theta-aluminum oxide, pair made of an O monovacancy and substitutional Hf on the Al site, charge 0, spin 1/2, on the Al site with 6 O at a mean 1.93 Å and the O site with 3 Al at a mean 1.79 Å, about Cs symmetry, nucleus: Al with 6 O at 1.86 to 2.02 Å, 3.21 Å from the atom with the most spin, mean of 2 alike by r2SCAN on HSE06 geometries → ²⁷Al C<sub>Q</sub> 3.17 MHz, Voronoi spin population of the atom 0.002 electrons